DFT results

The reaction C2H2(g) → C2H2* (addition to dangling bonds; one C atom bonds to the bare site) at a bare C atom on otherwise H-covered diamond(001)-2×1 (neighbouring C capped by H, 1.01 nm² simulation cell) was studied in r2SCAN+rVV10, where its transition-state interatomic distance of the C–C bond made in the reaction equals 2.39 angstrom and its lower bound on the magnitude of the imaginary frequency at the transition state equals 266 cm^-1.